First-principles data

hybrid DFT (HSE06) gives Al4Sb2O9 (P321) a calculated Eg (direct) of 4.96 eV and a calculated Eg^SOC of 4.22 eV.